Simulation summary

TeSe$_5$ [P1] by PET-OMAD-S (machine-learned potential) (remark: doubtful: it relaxed to a cell whose proportions differ from the given one's by over 8%) => E$_{form}$ 0.0 eV/atom
Zr3Cd [Pm-3m], (111) surface, 5.1 Å film by PET-OMat-S (machine-learned potential) => surface energy per unit area 1.4 J m⁻²
half-Heusler HfNiSn [F-43m], (110) surface, 8.6 Å film by DFT (PBE) => surface energy per unit area 1.9 J m⁻²
MgZn$_4$O$_5$(100) slab [C2/m], 4.3 Å thin film by DFT (PBEsol) => work function 5.1 eV
TaMoC2 [P-6m2], neutral H interstitial, 36-atom cell by r2SCAN meta-GGA => D(E) averaged from about 0.4 eV below to about 0.4 eV above E$_F$ 0.459 states/eV per atom
Ga$_2$TeS, nanosheet by HSE06@PBE (remark: doubtful) => electron affinity (EA) 4.3 eV
Fe$_3$CoPtNi [P3m1] by DFT-LDA => theoretical E$_{gap}$ 0.0 eV
LaCe2Ir9 [R3m] by r2SCAN meta-GGA => ΔE$_{mix}$ vs. R$\bar{3}$m LaIr$_3$ and R$\bar{3}$m CeIr$_3$ 7.175 meV/atom
BaSrZrO$_4$ [Cmcm] by r2SCAN meta-GGA => ρ$_{calc}$ 5.552 g/cc, mean nearest-neighbor separation 2.214 angstrom, lattice constant a 5.883 angstrom, lattice parameter b 13.13 angstrom, c-axis length 5.887 angstrom, mean nearest-neighbor distance d$_{NN}$(Sr) 2.484 angstrom
TaSnS$_2$ [P6$_3$/mmc], v$_\text{Ta}^{0}$ center, 32 atoms per supercell by DFT (PBEsol) => D(E) averaged from about 0.4 eV below to about 0.4 eV above E$_F$ 0.354 states/eV per atom
Mg$_9$ZnCd$_2$O$_{12}$ [C2/m] by vdW-DF => hole effective mass m$_h$* harmonically averaged over directions 1.080 m₀
Ga$_5$AlP$_3$As$_3$ [P1], Ge$_\text{As}$ center (next to 4 Ga), substitution level 1/9 by DFT (PBEsol) => lattice constant a 3.928 angstrom, lattice parameter b 7.865 angstrom, c-axis length 8.782 angstrom, mean dopant–neighbour distance over the 4 closest atoms 2.401 angstrom, relative change in volume per atom 0.078 %
delta′-niobium nitride(10$\bar{1}$0) slab [P6$_3$/mmc], 10.3 Å thin film by rev-vdW-DF2 => D(E) averaged from about 0.2 eV below to about 0.2 eV above E$_F$ 0.518 states/eV per atom
titanium dioxide(001) slab [Pnma], 13.5 Å thin film by optB88-vdW (remark: doubtful: it includes the strain energy of another functional's geometry) => surface energy per unit area 0.8 J m⁻² [experiment: TiO2 (rutile, P42/mnm): mean surface energy = 2.2 J/m² (surface enthalpy)]
antimony trisulfide [C2/m], nanosheet, 1-layer by PBE+D3(BJ) => electron affinity (EA) 4.7 eV
TiSnSe$_4$ [C2/m] by PBE+D3(BJ) => lattice constant a 13.32 angstrom, lattice parameter b 3.639 angstrom, c-axis length 6.600 angstrom, ρ$_{calc}$ 5.762 g/cc, mean nearest-neighbor separation 2.598 angstrom, angle β between the conventional lattice vectors a and c 119.6 deg
NiAs-type chromium monotelluride(11$\bar{2}$0) slab, 8.1 Å thin film by r2SCAN meta-GGA => D(E) averaged from about 0.4 eV below to about 0.4 eV above E$_F$ 0.354 states/eV per atom, spin polarisation in the vicinity of the Fermi level 90.99 %, max. atomic spin moment m$_s$ 3.945 Bohr magnetons
WMoTe$_4$ [Pmma] by HSE06 hybrid DFT => theoretical minimum direct energy gap 1.274 eV
B$_2$CTe [R3m], nanosheet, 1-layer by rVV10 => E$_{form}$ 0.9 eV/atom
RhCo(11$\bar{2}$0) slab [R$\bar{3}$m], 4.0 Å thin film by DFT (PBE) => surface energy per unit area 2.2 J m⁻²
zinc aluminate spinel [Fd$\bar{3}$m], H$_\text{i}^{0}$ center, 28 atoms per supercell by PBE0@PBE (remark: doubtful) => theoretical largest energy gap near the Fermi level 2.839 eV
InAlAs2 [P3m1], (11-20) surface, 6.2 Å film by MS2 => electron affinity (EA) 4.3 eV
BiSbSTe2 [Cm] by PET-OMAD-S (machine-learned potential) => G$_H$ 17.00 GPa, VRH Young's modulus 41.91 GPa, maximum zone-centre vibrational frequency of the computational cell 226.7 cm⁻¹, Poisson's ratio (Voigt–Reuss–Hill average) 0.233, polycrystalline P-wave velocity 2.675 km s⁻¹, isotropic aggregate V$_S$ 1.578 km s⁻¹
HfZrSiGeO$_8$ [I$\bar{4}$] by DFT-LDA (remark: doubtful: it includes the strain energy of another functional's geometry) => ΔE$_{mix}$ vs. I$\bar{4}$ HfZrGe$_2$O$_8$ and I$\bar{4}$ HfZrSi$_2$O$_8$ 6.466 meV/atom